First-principles data

We ran AM05 on 4H-Ag (No. 194) and found that its DOS near E_F (about ±0.2 eV) is 0.280 states/eV per atom and its ⟨v_F⟩ is 13.55 10⁵ m/s.
When the (001) surface of Hf2TiC3 (No. 71) (d_slab = 14.3 Å) is calculated with PBEsol, the DOS near E_F (about ±0.2 eV) is 0.272 states/eV per atom.
We ran PBE on the (11-20) surface of HgIn (R-3m) (9.3 Å film) and found that its DOS near E_F (about ±0.2 eV) is 0.433 states/eV per atom.
We ran WC on a (010) film of HfWO4 (about 10 Å thick ({110} on the underlying tetragonal axes)) and found that its DOS near E_F (about ±0.2 eV) is 0.655 states/eV per atom.